Simulation summary

formula  space group  theory  bulk modulus [GPa]
Ti<sub>3</sub>NbRu intermetallic  R3m  PBEsol  161